Computed values

Formula	Symmetry	System	Functional	Remark	Calculated bandgap energy [eV]	experiment
cubic perovskite AlBiO3	-	-	PW91	-	1.53	-
Na2Zn2CS	P4mm	on the lattice of Na2Mn2CS	LDA	-	0.00	-
HfTiO4	P-421m	+2.25% shear strain between [100] and [001]	PBE	-	2.26	HfTiO4 (orthorhombic, Pbcn): optical gap 3.42 eV (nanostructure, nanocrystalline sputtered film, allowed indirect transition, optical transmission)
TlGaPAs	Pmm2	+1.5% biaxial strain in the (001) plane, other dimensions held	mBJ	doubtful: so small a gap may close between the k-points	0.10	-
BAl2N3	P3m1	pressurized to 9 GPa	WC	-	2.98	-
2H-SiGe	-	-	LDA	-	0.40	Si0.5Ge0.5 (alloy, amorphous): optical gap 1.43 eV (film, hydrogenated a-Si,Ge:H, about 50 at.% Ge, magnetron sputtered, Tauc plot)
SnSi3O8	C2/m	+0.5% (100) biaxial strain	PBE	-	2.96	-
SmB5P	P4mm	+3.6% uniaxial strain along [001]	PBE	-	0.00	-
mercurous tellurite	Pma2	pressurized to 0.5 GPa	PBE+D3(BJ)	-	1.77	-
Sr2TiSnO6	P4/mcc	-	PBE0	-	5.06	-
TaNb2Ru9	P4/mmm	-	r2SCAN	-	0.00	-
MoWO6	P4mm	+0.75% (001) biaxial strain	LAK	-	0.58	-
CdBi2Se4	-	nanosheet	r2SCAN	-	1.11	-
GaN	-	sheet	WC	-	2.15	-
titanium(IV) oxide	P42/nmc	-	GW (G0W0@PBE)	-	3.79	TiO2 (anatase, I41/amd): band gap 3.2 eV (bulk value)
ScZnAlO4	R3m	-	HSE06+D3(BJ)-ATM	-	5.10	-
LiGaSiO4	C2/m	pressurized to 8 GPa	PBE0@PBE	-	6.68	-
GeSi3O8	Pmmm	-	RPBE	-	3.98	-
LiAgCl2	P3m1	-	WC+SOC	-	2.18	-
InGa3Sb4	Pm	-1.5% uniaxial strain along [001]	r2SCAN	-	0.00	unstrained Ga0.75In0.25Sb (alloy, F-43m): band gap 0.5 eV (polycrystal, 300 K, electrical and optical)
Cd2HgSTe2	Imm2	-0.8% axial strain in the [001] direction	HSE06	-	0.68	-
HfZrS2TeSe	Pm	-3.6% biaxial strain in the (001) plane	LDA	-	0.00	-
GeSi7	Pm	uniaxial [001] strain of +2.4%, laterally clamped	PBEsol	doubtful: the gap is so narrow that the bands may be crossed or inverted	0.03	-
CdCl2	P-3m1	-	LDA	-	3.15	CdCl2 (phase not stated): band gap 6.7 eV (35 K, approximate, onset of interband transition above exciton peak, reflectance)
CaMgHf2P4	P4/mmm	+2.25% shear strain between [110] and [001]	r2SCAN	-	0.00	-
Bi4Te3SSe2	Pm	-3% axial strain in the [001] direction	HSE06@PBE	-	0.77	-
Sn2S3Se	-	sheet	HSE06	-	1.70	-
Zn2SnGeN4	Pc	pressurized to 5 GPa	HSE06@PBE	-	2.14	-
MnBi2Se2Te2	R3m	+2% (0001) biaxial strain	rev-vdW-DF2	-	0.41	-
Al3NAs2	P3m1	-	r2SCAN	-	0.00	-
ScNbN2Br2	P-6m2	fixed ScNbN2I2 cell	rev-vdW-DF2	-	0.00	-
SnSiO4	Cmmm	fixed GeSiO4 cell	GW (G0W0@PBEsol)	-	6.46	-